Within LDA, a periodically repeated stack of (001)-oriented TiO$_{2}$ and GeO$_{2}$ layers on a common anatase lattice (2/1 cation monolayers per period, unstressed, C2/c phase, axes as in the undistorted anatase cell, a ≤ b) (remark: the same calculation in PBEsol on the r2SCAN+rVV10 structure missed its lab check) is found to have an optical permittivity along a of 5.75, an optical permittivity along b of 5.75 and an optical permittivity along c of 5.59. Within LDA, perovskite-type SrHfO$_{3}$ co-doped on the Sr sublattice with 1 La and 1 Li per 8 formula units (lowest-energy configuration found, zero stress, space group Pm, pseudocubic axes with a ≤ b ≤ c) (remark: the same calculation in PBEsol on the r2SCAN+rVV10 structure missed its lab check) is found to have an optical permittivity along a of 4.50, an optical permittivity along b of 4.46 and an optical permittivity along c of 4.47. Within LDA, an anatase TiO$_{2}$ supercell of 16 formula units with 1 Sc and 1 P substituting for Ti (lowest-energy config. found, stress σ = 0, s.g. P1, ideal anatase axes a ≤ b) (remark: the same calculation in PBEsol on the r2SCAN+rVV10 structure missed its lab check) is found to have an optical permittivity along a of 6.61, an optical permittivity along b of 6.15 and an optical permittivity along c of 5.71. rock-salt MgO with 2 B for Mg and 1 Mg vacancy in 16 formula units (lowest arrangement found, stress-free, space group Fmm2, pseudocubic axes a ≤ b ≤ c) was studied in PBEsol (remark: the same calculation in PBEsol on the r2SCAN+rVV10 structure missed its lab check), where its optical permittivity along a equals 3.08, its optical permittivity along b equals 3.08 and its optical permittivity along c equals 3.11.